r²SCAN gives grain-boundary Ag in bcc W, S3 (111)[1-10] symmetric tilt boundary (one solute atom per 0.70 nm²) (remark: this method missed its lab check) an E_seg,min (from a bulk W substitutional site, negative if bound) of -1.44 eV.